Calculated properties

Compound; Symmetry; Case; Functional; Remark; Substitution energy [eV]
LaKGeSe4; P21, monoclinic; bromine substitutional on selenium (BrSe) (site 4 of 4), on 1 of 16 sublattice sites; DFT-r2SCAN; -; 0.5
Zn5MgS4Se2; Cm, monoclinic; indium substitutional on zinc (InZn) (site 4 of 5), on 1 of 10 sublattice sites; optB88-vdW; doubtful: it includes the strain energy of another functional's geometry; 1.6